PBEsol gives BaCaZn2Sn2 [Imm2] (at 4 GPa) (remark: doubtful: it relaxed to a cell whose proportions differ from the given one's by over 8%) a mean atomic volume of 24.6 Å³/atom. AM05 gives V<sub>6</sub>GePb [#200] (pressurized to 6 GPa) a calculated energy gap of 0.00 eV.